DFT results

3C-silicon carbide in F-43m, Cr on the C site (Cr<sub>C</sub>), defect charge +1, 2S = 3, off-center Cr (vacancy-interstitial-like geometry), n<sub>def</sub> = 1×10²⁰ cm⁻³, phonon-carrier scattering not included
functional: HSE06 (partly with r²SCAN force constants) + T-matrix and Boltzmann transport
remark: the same calculation in r2SCAN missed its lab check on dopants that give free carriers; leaves out scattering by the defect's spin or reorientation
mode-averaged phonon scattering rate at 2 THz due solely to defect-induced mass disorder: 0.15 ns⁻¹
mode-averaged phonon scattering rate at 3 THz due solely to defect-induced mass disorder: 0.88 ns⁻¹
mode-averaged phonon scattering rate at 4 THz due solely to defect-induced mass disorder: 3.6 ns⁻¹
mode-averaged phonon scattering rate at 6 THz due solely to defect-induced mass disorder: 44 ns⁻¹
mode-averaged phonon scattering rate at 8 THz due solely to defect-induced mass disorder: 110 ns⁻¹
mode-averaged phonon scattering rate at 12 THz due solely to defect-induced mass disorder: 41 ns⁻¹